[optB88-vdW//r2SCAN+rVV10] amorphous Si3N4 with 4.3 NH2 and 4.3 NH per nm², reaction [C2H3O2]* + MoO2(acac)2 → acac* + [C2H3O2]MoO2(acac) (MoO2(acac)2 = bis(acetylacetonato)dioxomolybdenum) at a full inhibitor layer of acetic acid (bound by AcOH + NH2* → C2H3O2* + NH3; 4.3 per nm²), 1.16 nm² cell (remark: not checked against measurements; a higher saddle may lie on the way; from a constrained structure, not a true saddle; its edge-sharing tetrahedra may be unusually reactive; one patch of a glass that a learned potential made; the slab has a lower form): apparent activation energy relative to the separated reactants = 1.79 eV, energy barrier with respect to the adsorbed state = 3.05 eV